Simulation summary

formula & symmetry & system & method & remark & result \\
\hline
ordered In$_{0.25}$Ga$_{0.5}$Al$_{0.25}$As & Pmm2 & under biaxial strain of +1.6% in the (001) plane & PBEsol & - & strain-induced change in total energy 3.702 meV/atom; half-trace of the in-plane stress tensor (compression negative) 1.516 GPa \\
Ba$_{4}$SbCl$_{5}$ & Immm & - & DD-PBE0 & - & calculated energy gap 2.7 eV \\
Cs$_{2}$Al$_{2}$Sb$_{2}$S & C2/m & - & r2SCAN & - & static relative permittivity 10 \\
GaAl$_{2}$Ge & R3m & - & HISS & - & calculated energy gap 0.0 eV \\
LiGeP & P3m1 & - & vdW-DF3-opt1 & - & hole effective mass m$_{h}$* harmonically averaged over directions 0.513 mₑ \\
BAl$_{4}$Sb$_{5}$ & Cm & - & r2SCAN & - & average distance from the B site to its 4 nearest neighbors 2.383 Å \\
FrRbCu2Te2 & C2/m & - & r²SCAN+rVV10 & - & volume 32 Å^3/atom \\
Ta2PtGa3 & R-3m & on the lattice of Ta2PtCu3 & HISS & - & N(E) within ~0.2 eV of E$_{F}$ 0.256 states/eV per atom \\
Na$_{2}$AcLaSe$_{4}$ & P2/m & - & PBEsol & - & volume 29 Å^3/atom \\
TiSi3C4 & R3m & at 4 GPa & PBEsol & without LO-TO splitting & top zone-centre optical mode 873 cm⁻¹ \\
VTaCO & P$\bar{6}$m2 & - & LAK & - & volume 12 Å^3/atom \\
ScHfMo$_{4}$ & F$\bar{4}$3m & - & PET-MAD-S 1.6 (machine-learned potential) & - & polycrystalline longitudinal sound velocity 4.996 km s⁻¹; aggregate shear-wave velocity V$_{S}$ 2.620 km s⁻¹; Debye temperature from elastic constants 332.4 K \\